First-principles data

compound; space group; system; functional; remark; energy relative to the Pm-3m structure [meV/atom]
Sn; Pm-3m; started as R-3m; DFT (LDA); doubtful: it includes the strain energy of another functional's geometry; -13.01
strontium titanate (SrTiO₃); R3m; -; MACE-MPA-0 (machine-learned potential); -; -1.83
Ni3Fe; I4/mmm; -; EAM (force field); -; 49.12
lead zirconate (PbZrO₃); Amm2; -; DFT-PBEsol; doubtful: it includes the strain energy of another functional's geometry; -45.88
lead hafnate (PbHfO₃); P4mm; -; vdW-DF-cx; -; -9.79
strontium stannate (SrSnO₃); P4/mbm; -; PBE+D3(BJ); doubtful: it includes the strain energy of another functional's geometry; -35.92
lithium niobate (LiNbO₃); Pna2₁; -; DFT-PBE; doubtful: it includes the strain energy of another functional's geometry; -135.3
cubic rhenium trioxide; -; started as R-3c; DFT (r2SCAN); -; -4.00
T2-phase sodium niobate; -; -; DFT (LDA); -; -23.75
antimony (Sb); R3̄m; started as P21/m; DFT-PBE; doubtful: it includes the strain energy of another functional's geometry; 9.45
Bi; C2/m; -; SevenNet-l3i5 (machine-learned potential); -; 4.42
lead titanate (PbTiO₃); P4mm; -; MS2; doubtful: it includes the strain energy of another functional's geometry; 0.30
As; P63/mmc; -; r²SCAN+D3(BJ); -; 202.6
tetragonal BaTiO3; P4mm; -; MS2; doubtful: it includes the strain energy of another functional's geometry; -1.59
Br₃CsHg; P6₃mc; -; PBE+D3(BJ); doubtful: it includes the strain energy of another functional's geometry; -9.28
strontium hafnate (SrHfO₃); P4/mbm; -; DFT-PBEsol; -; -24.71
SrZrO3; Cmcm; -; SevenNet-l3i5 (machine-learned potential); -; -47.03
sulfur (S); P3₂21; -; r²SCAN+rVV10; -; -572.9
wurtzite gallium antimonide; P6₃mc; started as wurtzite; DFT-PBEsol; -; -220.7
InWO3; Pm-3m; started as R3c; LAK; doubtful: it includes the strain energy of another functional's geometry; -0.02
hexagonal yttrium orthoaluminate; P6₃/mmc; -; rSCAN; doubtful: it includes the strain energy of another functional's geometry; -6.39
lanthanum aluminate (LaAlO₃); I4/mcm; -; optB88-vdW; -; -2.07
potassium niobate (KNbO₃); Amm2; started as Amm2; DFT-PBE; -; -10.54
cubic calcium zirconate; -; started as Cmmm; DFT (r2SCAN); -; 0.00